| Compound | Space group | Case | experiment | Functional | Result |
|---|---|---|---|---|---|
| nickel monosilicide | Pmmn, No. 59 | (001) face, 4.7 Å thick film | bulk NiSi (Pnma): band gap 0 eV (metallic, no gap) | PBE | computed band gap 0.00 eV |
| germanium(IV) oxide | P43212, No. 96 | (100) face, 7.5 Å thick film | bulk GeO2 (rutile, P42/mnm): band gap 4.68 eV | PBEsol | computed smallest direct gap 2.498 eV |